DFT results

| formula | space group | system | functional | remark | cell volume per atom [A^3/atom] |
|---|---|---|---|---|---|
| MnCo<sub>3</sub>Pt<sub>2</sub>Ni<sub>2</sub> | P-4m2 | - | r2SCAN meta-GGA | - | 12.4 |
| Mo2Ir3Co3 | Pm | - | DFT (PBEsol) | - | 12.8 |
| HgInGa4S8 | P-42m | - | PET-MAD-S 1.6 (machine-learned potential) | doubtful: it relaxed to a cell whose proportions differ from the given one's by over 8% | 22.9 |
| Ni<sub>12</sub>AlSi<sub>3</sub> | P4/mmm | - | DFT-LDA | - | 10.2 |
| CaYB<sub>2</sub>S<sub>6</sub> | R-3 | - | r2SCAN meta-GGA | - | 22.8 |
| CuGeF<sub>6</sub> | P3 | - | SevenNet-0 (machine-learned potential) | - | 12.8 |
| C<sub>2</sub>HgN<sub>2</sub>Se<sub>2</sub> | C2/m | under 2 GPa | r²SCAN+D3(BJ) | - | 19.3 |
| BaPbTi2O6 | Cm | - | DFT (PBEsol) | doubtful: it relaxed to a cell whose proportions differ from the given one's by over 8% | 12.6 |
| AuLi<sub>2</sub> | Pnma | - | PET-OMAD-S (machine-learned potential) | - | 14.9 |
| Hf4Mo3 | C2/m | - | DFT (PBEsol) | - | 18.3 |
| ZnGa<sub>2</sub>Se<sub>4</sub> | Fd-3m | - | HSE06 hybrid DFT | - | 22.0 |
| BaSrZrTiO6 | F-43m | - | PBEsol+U | - | 13.4 |
| Lu<sub>4</sub>Te<sub>3</sub>S<sub>4</sub> | C2/m | - | DFT (PBEsol) | - | 25.1 |
| Al<sub>7</sub>P<sub>2</sub>As<sub>3</sub>Bi<sub>2</sub> | R3m | +0.8% isotropic strain within the (0001) plane | r2SCAN meta-GGA | - | 24.8 |
| TiIrCu<sub>4</sub> | F-43m | +2.4% isotropic strain within the (001) plane | r²SCAN+rVV10+SOC | - | 12.6 |
| ordered MoS<sub>0.5</sub>Se<sub>1.5</sub> | Cm | - | vdW-DF2 | - | 23.3 |